First-principles data

* α-quartz silica (P3221), vacancy-Hf pair (V_O–Hf_Si), charge +1, spin 1/2, about C1 symmetry, nucleus: O with 2 Si at 1.59 to 1.64 Å, 1.59 Å from the atom with the most spin: r2SCAN on HSE06 geometries (remark: this charge is never the stable one) CQ(¹⁷O) -4.85 MHz, site spin magnetisation (Voronoi-cell integration) 0.067 electrons
* monoclinic HfO2 (P21/c), Cr on Hf's site, charge -2, spin 2, about C1 symmetry, nucleus: O with 2 Hf at 1.99 to 2.07 Å and 1 Cr at 2.00 Å, 2.0 Å from the atom with the most spin: DD-PBE0 on HSE06 geometries (remark: the sign means little, as η is near 1) CQ(¹⁷O) 0.61 MHz